First-principles data

At the r²SCAN+SOC level, Nb10Pb7 (P-31m) (-2.4% biaxial strain in the (0001) plane) shows a theoretical band gap of 0.00 eV. According to LDA, NiAs-type BaO (P63/mmc) (-2.4% biaxial strain in the (11-20) plane) has a theoretical band gap of 2.37 eV. As measured, unstrained BaO (NaCl structure, Fm-3m) has a band gap of 3.98 eV (2 K, direct, at X). At the AK13 level, NiPt₂Ti₃Si₃ (No. 156) (+1% uniaxial strain along [11-20]) shows a theoretical band gap of 0.96 eV. According to optPBE-vdW, NbNO₂F₆ (No. 12) (at 1 GPa) has a theoretical band gap of 3.43 eV. According to HSE06, Lu6CN2 (C2/m) has a theoretical band gap of 0.00 eV. According to HSE06, Zn₃Mg₃S₅Se (No. 1) has a theoretical band gap of 3.76 eV. According to optB86b-vdW, RhSrO₆Br (No. 149) (on the lattice of SrRhO6I) has a theoretical band gap of 0.92 eV. According to DSH, ordered Ga₀.₆₂₅Al₀.₃₇₅Se₀.₈₇₅S₀.₁₂₅ (No. 156) (at 0.5 GPa) has a theoretical band gap of 2.05 eV. According to MS0, Nb3CrAl2C2 (P3m1) has a theoretical band gap of 0.00 eV. At the HSE06 level, Mg3BN3 (P4/mmm) (-0.75% biaxial strain in the (100) plane) shows a theoretical band gap of 1.22 eV. At the HSE06 level, Ge₃Cl₂Br₄ (No. 164) (+2.4% biaxial strain in the (0001) plane) shows a theoretical band gap of 3.01 eV. At the HSE06+D3 level, C₆H₇NO₃ (No. 11) shows a theoretical band gap of 4.55 eV.